Calculated properties

With PBE0-D3(BJ)/SMD//B3LYP-D4, we obtain for the Si(GeH₃)(OH)₂-GeH₃ + HO₂⁻ reaction in aqueous solution (Si–Ge bond oxidation, SiGe cluster model) (stepwise oxidative pathway, 1 M etchant, 2 added explicit waters) (remark: this method missed its lab check; no saddle was found, so a constrained structure stands in for it) a ΔG_TS1 relative to the sum of the isolated reactants (Si–O bond making, T = 25 °C) of 25.9 kJ mol⁻¹.
With RPBE//rev-vdW-DF2, we obtain for Co(acac)2 adsorbed on Si-terminated CoSi2(111) precovered with 2.7 acac per nm² (1.49 nm² cell, acac: acetylacetonate) (remark: the same calculation in rev-vdW-DF2 missed its lab check on clean surfaces; an adsorbed state may be short-lived; the search may have missed a lower arrangement of the layer; it binds differently on the clean surface) a change in E_ads with respect to the pristine surface (positive = less strongly bound) of -0.44 eV.
With RPBE, we obtain for a gallium dangling bond back-bonded to three arsenic atoms near the interface of HfO₂ with the (110) surface of GaAs (1.0 Å into the GaAs from interface 2, the lower (110) face of GaAs against HfO2, total charge 0, reaction: Ga• + NH3 → Ga-NH2 + H) (remark: one path at one site in one model; the released atom ends up bonded, not free; not checked against measurements) a transition-state energy relative to the isolated neutral dangling bond and gas-phase NH₃ of 1.96 eV and an energy of the reaction-path end point relative to the neutral dangling bond and NH₃ at infinite separation of 1.20 eV.
Calculations on an O atom (neighbours Zn at 1.91 Å (which has 3 O), Ga at 1.91 Å (3 O), Zn at 1.92 Å (4 O), Zn at 2.11 Å (4 O); 2.74 Å from the defect) at an O vacancy (charge 0; the missing O was bonded to 1 In, 1 Ga and 1 Zn; nearest metals In at 1.4 Å, Ga at 1.4 Å, Zn at 2.6 Å, Zn at 3.4 Å and Zn at 3.5 Å) in reduced-density amorphous InGaZnO₄ (ρ = 5.24 g cm⁻³) (1 eV smearing, energy calibration from the experimental ZnO peak position) with r²SCAN with half a core hole (remark: such values missed their lab check; a learned potential made the glass) yield an O K-edge absorption onset at a cross section of 0.25 Mb of 532.21 eV, a centre of gravity of the oxygen K-edge X-ray absorption spectrum over 528–548 eV of 539.05 eV, a location of the 1st of 4 maxima in the O K-edge absorption cross-section of 534.9 eV, an E_peak (O K-edge XAS, 2nd of 4 peaks) of 537.3 eV, an O K-edge photoabsorption peak location (no. 3 of 4) of 541.8 eV and an E_peak (O K-edge XAS, peak 4 of 4) of 544.9 eV.